Calculated properties

HSE06 on r²SCAN geometries (VASP) run on SiC (P63mc, No. 186), Sb substituting for Si at the (0001) stacking fault, (4,1) in Zhdanov notation,, 4H polytype, Zhdanov symbol read towards the Si-terminated face, charge state q = +1 (remark: not checked against measurements; uncertain by about 0.005 eV from the potential step across the fault) finished: segregation energy (on the site nearest the fault plane, negative if bound, from the bulk's hexagonal site, from the side of the polar fault on which the guest's energy is lower) = 0.123 eV, segregation energy (on the lowest site near the fault, negative if bound, from the bulk's hexagonal site, from the side of the polar fault on which the guest's energy is lower) = 0.020 eV
RPBE on r²SCAN geometries run on Cu (Fm-3m, No. 225), Cu-site Mn at the (111) ESF (remark: not checked against measurements) finished: segregation energy at the site closest to the fault plane (negative = bound) = -0.012 eV
RPBE on r²SCAN geometries run on Ru (P63/mmc), Mg on Ru's site at the top of the slip by 1/3[1-100] on (0001) (remark: not checked against measurements; the reference site may not be converged) finished: segregation energy at the site closest to the fault plane (negative = bound) = -0.656 eV
PBEsol on r²SCAN geometries run on gallium nitride GaN (P63mc, No. 186), interstitial Na at the (0001) extrinsic stacking fault, in the q = +1 charge state (remark: not checked against measurements) finished: energy of segregation from the guest's lower-energy side of the polar fault to its preferred site within or next to the fault (negative when bound) = 0.284 eV